{"formula": "m-zirconia", "case": "iridium replacing zirconium, charge +1, spin 1, about C1 symmetry, nucleus: O with 1 Ir at 2.05 Å and 3 Zr at 2.22 to 2.52 Å, 2.05 Å from the atom with the most spin", "xc": "HSE", "remark": "the ground state is unsure", "isotropic ¹⁷O hyperfine coupling a [MHz]": -3.47, "axial ¹⁷O hyperfine coupling b (A∥ = a + 2b) [MHz]": -5.93, "quadrupole coupling eQVzz/h of ¹⁷O [MHz]": -5.00, "field-gradient asymmetry η": 0.54, "net spin on the atom (in its Voronoi cell) [electrons]": 0.065, "net s spin on the atom (in its PAW sphere) [electrons]": 0.001}
{"formula": "α-alumina", "sg": "#167", "case": "zinc replacing aluminum next to a vacancy on the oxygen sublattice, charge 0, spin 1/2, about C1 symmetry, nucleus: O with 4 Al at 1.87 to 1.98 Å, 3.9 Å from the atom with the most spin", "xc": "PBEsol on HSE06 geometries", "isotropic ¹⁷O hyperfine coupling a [MHz]": -21.7, "axial ¹⁷O hyperfine coupling b (A∥ = a + 2b) [MHz]": -4.37, "quadrupole coupling eQVzz/h of ¹⁷O [MHz]": 2.46, "net spin on the atom (in its Voronoi cell) [electrons]": 0.038}
{"formula": "ferroelectric orthorhombic hafnium oxide", "case": "strontium replacing hafnium next to the hydrogen interstitial, charge 0, spin 1/2, about C1 symmetry, nucleus: O with 1 O at 2.06 Å and 4 Hf at 2.18 to 2.32 Å, 2.06 Å from the atom with the most spin", "xc": "PBEsol on HSE06 geometries", "remark": "this charge is never the stable one; the electron may be partly the host's own", "isotropic ¹⁷O hyperfine coupling a [MHz]": -56.5, "axial ¹⁷O hyperfine coupling b (A∥ = a + 2b) [MHz]": -55.8, "quadrupole coupling eQVzz/h of ¹⁷O [MHz]": -5.12, "net spin on the atom (in its Voronoi cell) [electrons]": 0.350}
{"formula": "HfZrO4", "sg": "Pc", "case": "Pt on Hf's site, polar orthorhombic phase, Hf and Zr in alternate (001) planes, charge -3, spin 1/2, about C1 symmetry, nucleus: O with 1 Pt at 2.00 Å, 2 Zr at 2.04 to 2.44 Å and 1 Hf at 2.20 Å, 2.0 Å from the atom with the most spin, mean of 2 alike", "xc": "DD-PBE0 on HSE06 geometries", "remark": "this charge is never the stable one", "isotropic ¹⁷O hyperfine coupling a [MHz]": -5.58, "axial ¹⁷O hyperfine coupling b (A∥ = a + 2b) [MHz]": -2.38, "quadrupole coupling eQVzz/h of ¹⁷O [MHz]": -4.48, "net spin on the atom (in its Voronoi cell) [electrons]": 0.016}
{"formula": "α-quartz silica", "sg": "#154", "case": "sulfur replacing oxygen next to the fluorine interstitial, charge 0, spin 1/2, about C1 symmetry, nucleus: O with 2 Si at 1.61 Å, 3.26 Å from the atom with the most spin", "xc": "r2SCAN on HSE06 geometries", "remark": "in a test radical the isotropic part was over 25% off the all-electron value", "isotropic ¹⁷O hyperfine coupling a [MHz]": -3.91, "axial ¹⁷O hyperfine coupling b (A∥ = a + 2b) [MHz]": -1.24}
{"formula": "MgO (magnesium oxide)", "case": "sodium replacing magnesium next to a vacancy on the oxygen sublattice, charge 0, spin 1/2, about C4v symmetry, nucleus: O with 6 Mg at 2.09 to 2.11 Å, 4.66 Å from the atom with the most spin, mean of 4 alike", "xc": "DD-PBE0 on HSE06 geometries", "isotropic ¹⁷O hyperfine coupling a [MHz]": -1.12, "axial ¹⁷O hyperfine coupling b (A∥ = a + 2b) [MHz]": -0.14, "quadrupole coupling eQVzz/h of ¹⁷O [MHz]": -0.04, "net spin on the atom (in its Voronoi cell) [electrons]": 0.001}
{"formula": "monoclinic gallium oxide", "case": "carbon replacing oxygen next to sulfur replacing oxygen, charge +1, spin 1/2, on the O site with 3 Ga at a mean 1.91 Å and the O site with 3 Ga at a mean 1.91 Å, about C1 symmetry, nucleus: O with 3 Ga at 1.84 to 1.92 Å, 2.9 Å from the atom with the most spin", "xc": "r2SCAN on HSE06 geometries", "remark": "this charge is never the stable one; in a test radical the isotropic part was over 25% off the all-electron value", "isotropic ¹⁷O hyperfine coupling a [MHz]": -13.9, "axial ¹⁷O hyperfine coupling b (A∥ = a + 2b) [MHz]": -5.43}